First-principles data

Ag_{Ga} in wurtzite GaN (P6₃mc) (charge 0, spin 1, about Cs symmetry, nucleus: Ga with 4 N at 1.94 to 1.95 Å, 1.94 Å from the atom with the most spin, mean of 2 alike, the higher in axial coupling's size of 2 such) was studied in r2SCAN on HSE06 geometries (remark: the isotropic part lacks core polarization; in a test radical the isotropic part was over 25% off the all-electron value), where its A_iso(⁶⁹Ga) equals -30.4 MHz and its b(⁶⁹Ga) (axial hf term, A∥ = a + 2b) equals 0.92 MHz.
C on O's site next to Mg on Ga's site in beta-Ga2O3 (C2/m) (charge +2, spin 1/2, on the O site with 3 Ga at a mean 1.91 Å and the Ga site with 6 O at a mean 2.00 Å, about C1 symmetry, nucleus: Ga with 4 O at 1.79 to 1.94 Å, 2.67 Å from the atom with the most spin) was studied in HSE06 (remark: the isotropic part lacks core polarization), where its A_iso(⁶⁹Ga) equals 77.4 MHz and its b(⁶⁹Ga) (axial hf term, A∥ = a + 2b) equals 4.67 MHz.
The O_{P}–Cd_{Ga} complex in 3C-GaP (charge -1, spin 1/2, about C3v symmetry, nucleus: Ga with 1 O at 2.05 Å and 3 P at 2.38 to 2.40 Å, with the most spin, mean of 3 alike) was studied in HSE06 (remark: this charge is never the stable one; probably depends on the cell's size; the isotropic part lacks core polarization), where its A_iso(⁶⁹Ga) equals 651 MHz and its b(⁶⁹Ga) (axial hf term, A∥ = a + 2b) equals 18.0 MHz.
Si on Ga's site next to interstitial H in zinc-blende GaAs (F-43m) (charge +1, spin 1/2, about C3v symmetry, nucleus: Ga with 4 As at 2.44 to 2.46 Å, 6.8 Å from the atom with the most spin, mean of 3 alike) was studied in PBEsol on HSE06 geometries (remark: this charge is never the stable one; the isotropic part lacks core polarization), where its A_iso(⁶⁹Ga) equals 30.9 MHz and its b(⁶⁹Ga) (axial hf term, A∥ = a + 2b) equals 1.62 MHz.